r2SCAN+U gives W4MoO12 (No. 1) an energy of formation of -2.0 eV/atom.